Sn8Al15CoO32 in P1; r2SCAN (remark: the magnetic order is undecided); largest atomic moment: 2.72 μB; magnetisation: 0.06 T; lead of parallel spins over the best other order: 0.0 meV per magnetic atom
Li2BaMgP2O8 (0001) in P-3; r2SCAN; ionization energy: 5.37 eV